Calculated properties

At the r2SCAN+rVV10 with PBEsol's Born charges and ε∞ level, Ruddlesden-Popper Ba4Zr3O10 (stress-free, space group I4/mmm, the ideal Ruddlesden-Popper cell's axes a ≤ b, single domain at 0 K and fixed strain) (remark: not checked against measurements) shows a large-signal permittivity along b over ±1 MV/cm of 44.4, a change in polarization along b on applying 1 MV/cm of 3.84 μC/cm² and an ESD at 1 MV/cm along b of 1.92 J/cm³. According to binary-encounter-Bethe (BEB) theory on Hartree-Fock orbitals with an ωB97M-V threshold, gaseous PhCN (name: benzonitrile) (remark: not checked against measurements) has a total electron-impact ionization cross section Q_ion(70 eV) of 14.4 Å², a total electron-impact ionization cross section Q_ion(100 eV) of 14.2 Å², a total electron-impact ionization cross section Q_ion(200 eV) of 11.4 Å², a total electron-impact ionization cross section Q_ion(500 eV) of 6.79 Å² and a total electron-impact ionization cross section Q_ion(1000 eV) of 4.14 Å². According to r2SCAN, zirconium at the Σ5 (310)[001] symmetric tilt grain boundary in bcc molybdenum (0.78 nm² per solute atom) (remark: not checked against measurements) has a free-surface segregation energy, ΔE_seg^FS, relative to substitutional solute in bulk Mo, for the lowest-energy site on either fracture surface (negative = segregation favored) of -1.32 eV. At the r2SCAN with HSE06 band edges level, As(B) in c-boron phosphide (remark: a further charge may be stable) shows an upper limit of the stable charge-state range of 2 e and a lowest stable net charge of 0.00 e. At the rev-vdW-DF2 level, CH3CH2CH3 adsorbed on Si-terminated HfSi(210) (axes b < c < a) shows a smallest bond length between C of the adsorbate and Hf of the surface of 2.86 Å and a C–C bond length in the adsorbate of 1.53 Å. According to rev-vdW-DF2, subsurface F_i in TaSi2(10-12) (Si termination) (F areal density 1.0 nm⁻², energetically preferred site between 2.15 and 4.3 Å deep) (remark: a host atom moved far off its site) has a h_F above the clean-surface top atomic plane of -3.57 Å, a minimum F–Si interatomic distance of 1.78 Å and a Bader charge of the fluorine atom of -0.95 e. According to r2SCAN, Re on Zr's site in monoclinic ZrO2 in P21/c (net spin 0 μB at charge -3 and 1 μB at charge -4, in a metastable form at charge -3) (remark: one charge is never the lowest (negative U); a lower electronic state was found; the host also self-traps holes; such energies were too low in their lab check) has a vertical photoluminescence energy for hole capture at charge -4 of 2.43 eV. According to RPBE, interstitial Al in Al2Sc in Fd-3m (remark: the same calculation in r2SCAN missed its lab check on diffusion in compounds; a lower path may exist) has a migration energy of 0.13 eV, a sum of defect formation energy and migration barrier, stoichiometric crystal at 300 °C of 3.71 eV and an activation energy for migration, measured from the lowest-lying metastable configuration on the path of 0.06 eV.